Calculated properties

Crystal  Case  Method  Remark  Result
the aqueous cleavage of the Si-N bond of Si(NH2)2F-NHSiH3 (a cluster model of silicon nitride) by OH⁻  3 further explicit waters, etchant at 1 mol/L, associative path  PBE0-D3(BJ)/SMD//B3LYP-D4  this method missed its lab check  relative free energy of the product complex (PC) at 25 °C, with the sum of the isolated reactants set to zero -25.6 kJ/mol
bare Ru(0001)  Cl atom (in CH3AlCl; bonded to Al, and to Ru of the surface) of reacted AlMeCl2 (split into CH3AlCl (on Ru) and Cl (on Ru)), coverage 0.99 per nm²  RPBE ΔSCF on r²SCAN+rVV10 geometries  not checked against measurements; other products may be lower  core-level Cl 2p3/2 binding-energy shift (relative to Cl bonded to Al in gaseous AlMeCl2, after adding the adsorbate-free surface's work function) -2.42 eV